Q: What does GGA-PBEsol give for Ti_6 cluster on monolayer MoTe$_2$ (most favorable adsorption geometry found, cluster unreacted with the surface) (remark: the same calculation in r2SCAN+rVV10 missed its lab check; rests on an intact structure that is metastable against reacting with the surface)?
A: The energy to split into supported clusters of 4 and 2 atoms is 3.55 eV.